Simulation summary

We ran DFT (PBEsol) on a single cobalt adatom on one pseudomorphic layer of Co on Cu(111) (remark: the added element's arrangement is assumed) and found that its d(ad–Co), shortest, most stable site is 2.20 Å, its adsorption height at the most stable site, measured from the clean surface's topmost atom is 1.52 Å, its q<sub>Bader</sub> at the most stable adsorption site is 0.08 e, its absolute Hirshfeld spin moment of the adatom at its most stable site is 2.12 Bohr magnetons and its hcp−fcc hollow-site energy difference is -0.073 eV.

When an isolated Cu adatom on Co(0001) with 25% Pt in the top layer is calculated with RPBE (remark: the added element's arrangement is assumed), the d<sub>TS</sub>(ad–Co), shortest, lowest-barrier hop is 2.37 Å, the saddle-point height over the outermost atom of the clean surface, lowest-energy hopping path is 1.93 Å, the Bader charge at the saddle point of the lowest-barrier hop is 0.15 e and the unsigned Hirshfeld spin moment of the adatom in the transition state for the easiest hop is 0.06 Bohr magnetons.

We ran DFT (PBEsol) on a single W adatom on Mo(110) with Co in a quarter of its top layer (remark: the added element's arrangement is assumed) and found that its d(ad–Co), shortest, most stable site is 2.25 Å, its adsorption height at the most stable site, measured from the clean surface's topmost atom is 1.42 Å, its q<sub>Bader</sub> at the most stable adsorption site is -0.05 e and its absolute Hirshfeld spin moment of the adatom at its most stable site is 0.02 Bohr magnetons.